First-principles data

| formula | space group | case | functional | remark | net spin moment of the cell [μB] | largest spin moment on one atom [μB] |
|---|---|---|---|---|---|---|
| m-hafnium oxide | - | neutral missing Hf atom (V_{Hf}), 24-atom simulation cell | r²SCAN | - | 2.058 | 0.646 |
| PtSnS2Se2 | P3m1 | S-site P (P_{S}) (next to 3 Pt), 1 out of 8 | LDA | doubtful | 0.290 | 0.064 |
| Mg2TiO4 | P4122 | N substituting for O (next to 3 Mg and 1 Ti), 1 in 16 | PBE+U | - | 1 | 0.664 |
| MgO | Fm-3m | F substituting for O, 1 in 16 | r²SCAN+D4 | doubtful | 0.000 | 0.000 |
| Ga6PAs5 | P3m1 | As-site Si (Si_{As}) (site 1 of 5), with 5% silicon | PBEsol | doubtful: the moment doesn't fit the electron count, so bands are partly filled on this k-mesh | 0.504 | 0.039 |
| Al12P9Sb2As | Cm | neutral missing P atom (V_{P}) (site 4 of 6), 24-atom simulation cell | PBE | doubtful | 0.111 | 0.013 |
| silicon diselenide | C2/c | Si-site Fe (Fe_{Si}), 1 out of 12 | PBE+D3(BJ) | - | 3.998 | 2.968 |
| Al5GaP3As3 | P3m1 | P-site S (S_{P}) (site 1 of 3), 1 out of 9 | PBEsol | doubtful | 0.492 | 0.013 |
| aluminum antimonide | P3m1 | neutral missing Sb atom (V_{Sb}), (0001)-oriented, in-plane biaxial strain of -0.75%, supercell size 36 atoms | LDA | doubtful | 0.236 | 0.036 |
| half-Heusler SnPtTi | - | Ti-site Sc (Sc_{Ti}), 1 out of 8 | PBEsol | doubtful | 0.347 | 0.039 |
| ordered Cd0.8Hg0.2S | Cm | S-site Cl (Cl_{S}) (site 3 of 5), 1 out of 15 | r²SCAN | doubtful | 0.051 | 0.004 |
| rhombohedral iron(III) fluoride | R-3c | F-site Cl (Cl_{F}), 1 out of 24 | PBEsol | not the ground state; doubtful: the moment doesn't fit the electron count, so bands are partly filled on this k-mesh | 39.82 | 4.210 |